First-principles data

Task: estimate the r2SCAN meta-GGA result for AsGa3PSb [Cm].
Answer: mean distance between the gallium site and the 4 closest atoms 2.495 Å

Task: estimate the HSE06 hybrid DFT result for AgCuLa2 [R3m].
Answer: ΔEf 0.0 eV/atom

Q: What does vdW-DF3-opt1 give for C2S [Pbam]?
A: The effective mass of electrons is 0.50 m_e.

Q: What does DFT (PBEsol) give for TiZr2MoN4 [P3m1]?
A: The B0 is 270 GPa.

Q: What does DFT (PBEsol) give for ClO3Tl [R3m]?
A: The static k value is 16.

Task: estimate the r2SCAN meta-GGA result for Cl6Cs2LiTl [Fm-3m] (+0.5% (001) biaxial strain).
Answer: lowest ω_opt(Γ) (< 0 if imaginary) 47.86 cm⁻¹, average high-frequency dielectric constant 3.180 and static refractive index n(0) averaged over directions 1.783

Task: estimate the SCAN+rVV10 result for Cd2KMg2P3 [R-3m].
Answer: computed lowest direct bandgap 1.106 eV

Q: What does r2SCAN meta-GGA give for GeIrPt2 [Fmmm]?
A: The ΔEf is -0.2 eV/atom.